First-principles data

1. TlPbY<sub>15</sub>Ni<sub>15</sub>O<sub>56</sub> (C2): r²SCAN+U average volume per atom 10.9 Å³ per atom